Calculated properties

According to r²SCAN+rVV10, polar orthorhombic (Pca21) HfO2 with Sr on 3.12% of the cation sites and Mo on 3.12% of the cation sites (stress-free, one quasi-random Hf30SrMoO64 cell) has a CN_eff(Sr) of 6.8, a d_mean(Sr), bond length of 2.376 Å, a CN_eff(Hf) of 6.7, a d_mean(Hf), bond length of 2.129 Å, a CN_eff(Mo) of 6.0 and a d_mean(Mo), bond length of 1.963 Å.